[PBEsol] O4 P1 Sc1 [P6222, hexagonal], on the lattice of AlPO4: effective mass of electrons = 0.64 m₀
[MACE-MPA-0+D3(BJ) (machine-learned potential)] Bi3 Sb2 Sc1 Se9 [P3m1, trigonal]: elastic constant C44 = 17.13 GPa, Poisson's ratio (Voigt–Reuss–Hill average) = 0.304
[r²SCAN] Mg1 Mn1 Mo2 O8 [P2, monoclinic], +0.5% biaxial strain in the (010) plane: net magnetic moment μ = 0.4 μ_B/atom
[MACE-MPA-0 (machine-learned potential)] Ga6 In1 Sb7 [R3m, rhombohedral]: E_f = -0.1 eV per atom